the aqueous cleavage of the Si-O bond of Si(CH3)2F-OSiH3 (a cluster model of a low-k organosilicate) by water, 3 further explicit waters, in pure water, associative path by ωB97M-V/SMD//B3LYP-D4 (remark: this method missed its lab check; the change with temperature is unreliable) => ΔG‡ at 80 °C (maximum rise in G from the reactants or any prior minimum) 104.0 kJ mol⁻¹, log10 of the Eyring rate constant per bond (s⁻¹) in pure water at 80 °C -2.5, ΔG‡ at 160 °C (maximum rise in G from the reactants or any prior minimum) 117.5 kJ mol⁻¹, log10 of the Eyring rate constant per bond (s⁻¹) in pure water at 160 °C -1.2
Ge–Si bond scission in aqueous GeH3-SiH3, a molecular model of SiGe, by H2O with the aid of NH3, adduct-free direct pathway, 1 M etchant, 3 added explicit waters by ωB97M-V/SMD//B3LYP-D4 (remark: this method missed its lab check; the change with temperature is unreliable; rough, as its top isn't a saddle; ωB97M-V's barriers for Ge and SiGe are far above those from measured etch rates) => ΔG‡ at 80 °C (maximum rise in G from the reactants or any prior minimum) 159.4 kJ mol⁻¹, log₁₀(k_TST/s⁻¹) per bond (80 °C, [etchant] = 1 M) -10.7
aqueous scission of the silicon–nitrogen bond in SiF3-NHSi(CH3)3 (a molecular model for SiCN) by HF in the presence of H3O⁺, associative reaction path, 1 M etchant as a preformed complex, 3 added explicit waters by ωB97M-V/SMD//B3LYP-D4 (remark: this method missed its lab check; the change with temperature is unreliable; another path, with a much lower barrier, may be taken instead; ωB97M-V's Si-N barriers are far below those from measured etch rates) => Gibbs energy of activation at 80 °C taken as the largest increase from the reactants or any preceding minimum on or off the reaction path 69.2 kJ mol⁻¹, log10 of the per-bond transition state theory rate in s⁻¹ at 80 °C with 1 M preformed etchant complex 2.6
the aqueous cleavage of the Si-O bond of Si(OH)3-OTi(OH)3 (a cluster model of a silicate of Ti) by water, 3 further explicit waters, in pure water, associative path by ωB97M-V/SMD//B3LYP-D4 (remark: this method missed its lab check; the change with temperature is unreliable; the metal has fewer neighbors than in many solids, so may react far more easily than its film; the metal may hold too few waters; forms with a further bridge, which can be much lower, were left out) => ΔG‡ at 80 °C (maximum rise in G from the reactants or any prior minimum) 65.3 kJ mol⁻¹, log10 of the Eyring rate constant per bond (s⁻¹) in pure water at 80 °C 3.2, ΔG‡ at 160 °C (maximum rise in G from the reactants or any prior minimum) 81.1 kJ mol⁻¹, log10 of the Eyring rate constant per bond (s⁻¹) in pure water at 160 °C 3.2
Ge-O bond scission of GeF3-OSi(OH)3 by water in aqueous solution, as a cluster model of Ge silicate, extra explicit H2O: 3, medium: pure water, mechanism: associative by ωB97M-V/SMD//B3LYP-D4 (remark: this method missed its lab check; the change with temperature is unreliable) => ΔG‡ at 80 °C (maximum rise in G from the reactants or any prior minimum) 51.9 kJ mol⁻¹, log10 of the Eyring rate constant per bond (s⁻¹) in pure water at 80 °C 5.2, ΔG‡ at 160 °C (maximum rise in G from the reactants or any prior minimum) 53.9 kJ mol⁻¹, log10 of the Eyring rate constant per bond (s⁻¹) in pure water at 160 °C 6.5
the aqueous cleavage of the Si-O bond of SiF3-OGa(OH)2(H2O) (a cluster model of a silicate of Ga) by HF, 3 further explicit waters, etchant at 1 mol/L, associative path by ωB97M-V/SMD//B3LYP-D4 (remark: this method missed its lab check; the change with temperature is unreliable; the metal has fewer neighbors than in many solids, so may react far more easily than its film; the metal may hold too few waters; forms with a further bridge, which can be much lower, were left out) => ΔG‡ at 80 °C (maximum rise in G from the reactants or any prior minimum) 35.3 kJ mol⁻¹, log₁₀(k_TST/s⁻¹) per bond (80 °C, [etchant] = 1 M) 7.6
the aqueous cleavage of the Si-O bond of SiF3-OSiH3 (a cluster model of SiO2) by HF2⁻, 3 further explicit waters, etchant at 1 mol/L, associative path by ωB97M-V/SMD//B3LYP-D4 (remark: this method missed its lab check; the change with temperature is unreliable) => ΔG‡ at 80 °C (maximum rise in G from the reactants or any prior minimum) 25.7 kJ mol⁻¹, log₁₀(k_TST/s⁻¹) per bond (80 °C, [etchant] = 1 M) 9.1
the aqueous cleavage of the Ge-Si bond of GeH(OH)2-SiH3 (a cluster model of SiGe) by acid hydrolysis with H3O⁺, 3 further explicit waters, etchant at 1 mol/L, dissociative path by ωB97M-V/SMD//B3LYP-D4 (remark: this method missed its lab check; the change with temperature is unreliable; probably too high, as the hydronium must stay beside the bond; ωB97M-V's barriers for Ge and SiGe are far above those from measured etch rates) => ΔG‡ at 80 °C (maximum rise in G from the reactants or any prior minimum) 221.9 kJ mol⁻¹, log₁₀(k_TST/s⁻¹) per bond (80 °C, [etchant] = 1 M) -20.0, ΔG‡ at 160 °C (maximum rise in G from the reactants or any prior minimum) 237.4 kJ mol⁻¹, log₁₀(k_TST/s⁻¹) per bond (160 °C, [etchant] = 1 M) -15.7